Calculated properties

According to r2SCAN meta-GGA, V4MoCr5 in P4/mmm has a net moment of 0.28 μB per atom.
According to r2SCAN+rVV10, Tl2PaPuS4 in P2/m has a net moment of 0.00 μB per atom.
According to r2SCAN+U, EuNpO3 in Pnma has a net moment of 2.00 μB per atom.
According to r2SCAN+U, CsMnP6O18 in P-1 has a net moment of 0.15 μB per atom.
According to r2SCAN meta-GGA, Hf4NiCuSb2 in Pm has a net moment of 0.00 μB per atom.
According to r2SCAN+rVV10, Eu2PI in R-3m has a net moment of 3.50 μB per atom.
At the r2SCAN meta-GGA level, Gd(SeO4)F in Pnma shows a net moment of 0.00 μB per atom.
At the r2SCAN meta-GGA level, Sc2ZrCo2 in P4/mbm shows a net moment of 0.00 μB per atom.
At the r2SCAN meta-GGA level, SrCaCuO3 in C2/m shows a net moment of 0.00 μB per atom.
At the r2SCAN meta-GGA level, Sr2CuO2(CO3) in I4/m shows a net moment of 0.00 μB per atom.
At the r2SCAN meta-GGA level, HfV4Mo in F-43m shows a net moment of 0.07 μB per atom.
At the r2SCAN meta-GGA level, K2Cr2SnS6 in C2/m shows a net moment of 0.00 μB per atom.